Q: What does HISS give for O replacing As near the interface of Al$_2$O$_3$ on As-terminated In$_{0.5}$Ga$_{0.5}$As(001) (at a depth of 4.4 Å in In$_{0.5}$Ga$_{0.5}$As, measured from interface 1 between its upper As-terminated (001) face and Al$_2$O$_3$) (remark: one site in one model; a metastable level in HSE06; includes a wider rearrangement of the stack; the same calculation in HSE06 missed its lab check)?
A: The E$_t$ − E$_v$ (0/-1), In$_{0.5}$Ga$_{0.5}$As is 0.40 eV.